Simulation summary

Compound; Space group; System; Theory; Result
Y3IrPdAl2Sn2; No. 38; 193Ir Mössbauer spectrum; r2SCAN; δ(Ir) relative to metallic Ir 1.10 mm/s
Ba3Bi2RuO9; No. 2; -; r2SCAN shifted to the HSE06 gap; "calculated optical absorption onset relative to E_g 0.14 eV; E_onset (direct absorption, α = 10/μm) 2.00 eV; optical absorption coefficient for vertical transitions at a wavelength of 589 nm 11 per μm; ideal PCE at 0.5 μm absorber thickness (direct transitions only) 28.6 %"
Cs3TlCe2S6; No. 12; -; HSE06; "calculated minimum vertical gap between the valence and conduction bands 1.48 eV; calculated band gap in the presence of spin-orbit coupling 1.22 eV; calculated direct gap E_g,dir with spin-orbit coupling included 1.32 eV"
C11H8N2; No. 2; -; r2SCAN+rVV10; "average Bader charge of C 0.18 e; average Bader charge of H 0.07 e; average Bader charge of N -1.27 e"